Cs2Rb2NI (space group Pm) was studied in DFT (PBEsol), where its average I-site bond length (first coordination sphere) equals 3.781 Å.
Within rev-vdW-DF2, I2SeSi (space group C2/m, monoclinic) is found to have an average I-site bond length (first coordination sphere) of 2.784 Å.
I4Tl2Zn (space group P21, monoclinic) was studied in DFT (PBE), where its average I-site bond length (first coordination sphere) equals 2.648 Å.